First-principles data

SnGe6 (R-3m), neutral Ge vacancy (site 1 of 6), 42-atom cell by DFT-LDA → electronic density of states near the Fermi level (within about 0.4 eV) 0.169 states/eV per atom